InGaZnO$_4$ (amorphous), Ga atom (neighbours O at 1.89, 1.90, 1.95, 2.02 and 2.03 Å; nearest metal Zn at 2.86 Å; 3.19 Å from the defect) at interstitial H (charge +1; as a hydroxyl; nearest metals Ga at 2.6 Å, In at 2.6 Å, Zn at 2.6 Å, Zn at 2.9 Å and Ga at 3.2 Å); HSE06 on r2SCAN geometries (remark: such values missed their lab check; a learned potential made the glass; includes a lasting rearrangement of the glass); C_Q(⁷¹Ga): -15.5 MHz; quadrupolar asymmetry parameter η$_Q$: 0.42